PET-OMAD-S+D3(BJ) (machine-learned potential) predicts that Al2PAs (P3m1) has a volume of 21.1 Å3/atom. SevenNet-l3i5 (machine-learned potential) gives RbAgI2 (P-3m1) a volume of 40.0 Å3/atom.